Calculated properties

DFT (PBEsol) predicts that CsLuS2 (R-3m) has a V/N of 26.8 Å³/atom.
DFT (PBEsol) predicts that monoclinic Sn2Ge2Te3Se (Cm) has a V/N of 27.5 Å³/atom.
In the lab, NbSi2 (P6222) shows a work function of 4.19 eV (298 K). DFT (PBE) gives the (001) surface of C11b NbSi2 (I4/mmm) (8.2 Å film) a workfunction of 4.15 eV.
HSE06@PBE gives orthorhombic SnSiO4 (010) (Cmmm) (13.0 Å slab) a computed direct band gap of 3.155 eV.
DFT (PBE) predicts that the (110) surface of WMoN (P2/m) (9.9 Å film) has a workfunction of 4.07 eV.
DFT-LDA gives the (110) surface of MnFeNi2 (Pmmm) (8.0 Å film) (remark: not the ground state) a net magnetization of 1.66 μB/atom.
SevenNet-l3i5 (machine-learned potential) predicts that orthorhombic Sr2Cu3NiAs4 (C222) has a largest normal-mode wavenumber at the simulation cell's Brillouin-zone center of 175.0 cm-1 and an enthalpy of mixing ΔH_mix from the I4/mmm end members SrNi2As2 and SrCu2As2 of 9.545 meV/atom.
r2SCAN meta-GGA predicts that a two-dimensional structure of ScBiSb2Se6 (remark: doubtful) has a valence band maximum below the vacuum level of 6.10 eV.
r2SCAN meta-GGA predicts that hexagonal TaPbSe2 (11-20) (P-6m2) (7.0 Å slab) (remark: doubtful) has a N(E) within ~0.2 eV of E_F of 0.365 states/eV per atom.
MEAM (force field) gives monoclinic MgAl4 (001) (C2/m) (12.5 Å slab) a surface energy σ of 0.80 J m⁻².
DFT (PBE) predicts that monoclinic MnVO4 (001) (P2_1/c) (9.8 Å slab) has a N(E) within ~0.2 eV of E_F of 0.295 states/eV per atom, an electron spin polarization in an energy window around E_F of 83.63 % and a maximum atom-resolved spin moment of 3.548 μB.
DFT (PBE) gives neutral Mg_i in orthorhombic LiMgVO4 (Cmcm) (28-atom supercell) a largest displacement of a host atom of 1.727 angstrom.
DFT-LDA predicts that monoclinic Mg2SiGeO6 (Cm) has a V/N of 9.5 Å³/atom.
PBE+D3(BJ) predicts that CuAu-ordered GaAlAs2 (P-4m2) has a computed bandgap energy of 0.86 eV.
DFT (PBEsol) gives tetragonal ZrGeSb (100) (P4/nmm) (3.8 Å slab) a workfunction of 4.13 eV.
AM05 gives orthorhombic Co2Ni2GeSi3 (Amm2) a net magnetization of 0.04 μB/atom.
r2SCAN meta-GGA gives the (10-10) surface of wurtzite AlP (P63mc) (13.4 Å film) an EA of 3.81 eV.
DFT (PBE) gives B_P (site 1 of 2) in hexagonal Mn2P (dimanganese phosphide) (P-62m) (11.1% B doping) a N(E) within ~0.4 eV of E_F of 0.827 states/eV per atom, an electron spin polarization in an energy window around E_F of 24.57 %, a total spin magnetic moment of the cell of 28.85 μB and a maximum atom-resolved spin moment of 2.526 μB.
DFT (PBE) predicts that trigonal PdAuSn2 (P-3m1) has a N(E) within ~0.2 eV of E_F of 0.381 states/eV per atom and an average electron speed at the Fermi level of 8.942 10⁵ m/s.
DFT (PBEsol) gives monoclinic CsSbO2 (001) (C2/c) (9.4 Å slab) an average nearest-neighbor distance ⟨d_NN⟩ of 2.204 angstrom, a film thickness measured between the outermost atomic centers of 7.609 angstrom and a minimum interatomic distance of 1.899 angstrom.
DFT (PBEsol) gives Ga3Al5N8 (P3m1) an a-axis length of 3.138 angstrom and a c of 20.26 angstrom.
r2SCAN meta-GGA gives neutral V_Hf (next to 2 C and 4 N) in monoclinic Hf2Ti4C3N3 (Cm) (36-atom supercell) a N(E) within ~0.4 eV of E_F of 0.229 states/eV per atom.
MS2 predicts that the (010) surface of Ga2AlAs3 (Imm2) (18.1 Å film) has an EA of 4.23 eV.
When Sb2Te3 (R-3m) is measured, the band gap is 0.3 eV (300 K). PBE+D4 gives orthorhombic Sb2Te3 (diantimony tritelluride) (Pnma) a computed bandgap energy of 0.35 eV.